When a (010) slab of monoclinic Al2Ge2O7 (P2_1/c, #14) (4.8 Å film) is calculated with TASK, the E_vac − E_CBM is 2.9 eV.
We ran r²SCAN on a (110) slab of orthorhombic CuBiSF2 (Cmcm, #63) (11.0 Å film) and found that its E_vac − E_CBM is 3.4 eV.
We ran r²SCAN on a (010) slab of monoclinic K2S2O5 (P2_1/m, #11) (9.2 Å film) and found that its E_vac − E_CBM is 2.3 eV.
We ran GGA-PBEsol on a thin (11-20)-oriented layer of CdInSbSe (about 9 Å thick (on the ordered crystal's own axes), with As for the outermost Sb) and found that its E_vac − E_CBM is 4.2 eV.
We ran r²SCAN on a 2D sheet of TaMoReS6 and found that its E_vac − E_CBM is 4.6 eV.
We ran LDA on a sheet of HfS2 (R-3m) (2 layers) and found that its E_vac − E_CBM is 5.5 eV.
When a 2D sheet of Sb2SeS2 is calculated with HSE06@PBE, the E_vac − E_CBM is 4.0 eV.
When a thin (10-10)-oriented layer of CsBr (about 13 Å thick, with Rb for the outermost Cs) is calculated with HSE, the E_vac − E_CBM is 0.9 eV.